Simulation summary

Within r2SCAN+rVV10, (2,4-dimethylpentadienyl)(ethylcyclopentadienyl)ruthenium adsorbed on a-SiO$_{2}$ with a surface OH coverage of 4.1 per nm² (lateral cell area: 1.45 nm²) (remark: one patch of a glass that a learned potential made; the slab has a lower form) is found to have a minimum Ru(molecule)–H(surface) distance of 2.57 Å and a net Bader charge of the adsorbed molecule of 0.09 e.